First-principles data

r2SCAN predicts that an O atom (bonded to 3 In and 1 Zn; 3.40 Å from the defect) at interstitial H (charge -1; as a hydroxyl; nearest metals In at 2.5 Å, In at 2.5 Å, In at 2.7 Å, Zn at 2.8 Å and Zn at 2.8 Å) in amorphous InGaZnO4 (cooled at 3 K/ps) (remark: such values missed their lab check; a learned potential made the glass; it may ionize in a larger cell; metals trap two of the electrons, and in HSE06 such forms are almost never as stable as charge +1; includes a lasting rearrangement of the glass) has a quadrupole coupling C_Q of ¹⁷O of 2.04 MHz and a field-gradient asymmetry η of 0.72.